DFT results

La₂Pd₃Zn₄Al in P4̄m2, tetragonal was studied in DFT (r2SCAN), where its real permittivity ε′ at 633 nm equals -8.9 and its optical dielectric constant (imaginary part, 633 nm) equals 12.